{"compound": "YGdSb₂", "space_group": "R-3m", "method": "PBE", "density of states within about 0.4 eV of the Fermi level [states/eV per atom]": 0.346, "spin polarisation near the Fermi level [%]": -46.82, "largest spin moment on one atom [μB]": 6.958}
{"compound": "Si₂CGe", "space_group": "P3m1", "method": "GFN1-xTB (tight binding)", "density of states within about 0.4 eV of the Fermi level [states/eV per atom]": 0.100}
{"compound": "TaTi₄SiGe₆", "space_group": "P2", "method": "PBEsol", "density of states within about 0.4 eV of the Fermi level [states/eV per atom]": 0.498}
{"compound": "Nb₃Ta₃C₂N", "space_group": "P3", "system": "S incorporated on the C sublattice (site 2 of 2), x_S = 25%", "method": "PBEsol", "density of states within about 0.4 eV of the Fermi level [states/eV per atom]": 0.373}